Calculated properties

Zr4IrPt in #124 | optB88-vdW | density of states within about 0.4 eV of the Fermi level: 1.179 states/eV per atom
ordered Hf0.375Zr0.625N in #166, Bi incorporated on the Zr sublattice (site 3 of 3), 1 in 10 | r2SCAN+SOC | density of states within about 0.4 eV of the Fermi level: 0.324 states/eV per atom
PbSnMgSe3 in #5 | GGA-PBEsol (remark: doubtful: the gap is so narrow that the bands may be inverted) | electron effective mass: 0.18 electron masses
InGaP2 in Cm, (010) surface, 8.0 Å film | GGA-PBEsol | electron affinity: 4.10 eV